{"formula": "alpha-quartz SiO2", "case": "Fe_Si, charge +1, spin 3/2, about C2 symmetry, nucleus: O with 2 Si at 1.60 to 1.63 Å, 4.22 Å from the atom with the most spin, mean of 2 alike, the lower in isotropic coupling's size of 2 such", "xc": "HSE06 hybrid DFT", "¹⁷O HFC principal value A_ii (lowest in magnitude) [MHz]": -0.06, "¹⁷O A-tensor eigenvalue of intermediate magnitude [MHz]": -0.25, "largest-magnitude principal value of the ¹⁷O hyperfine tensor [MHz]": -1.65, "core-polarisation term of the isotropic ¹⁷O HFCC [MHz]": 0.22}
{"formula": "w-GaN:Sc with Sc at 25% of cation sites", "case": "(0001) thin film, in-plane biaxial strain -3%, one Ga36Sc12N48 quasirandom supercell, homogeneous ferroelectric switching along the path through the planar h-BN-like configuration", "xc": "r2SCAN+rVV10", "spontaneous polarisation along c, taken as half the switched charge [μC/cm2]": 135.7, "mean displacement of the anion sublattice relative to the cation sublattice [Å]": 1.364, "path-averaged effective charge of an anion [e]": -2.88}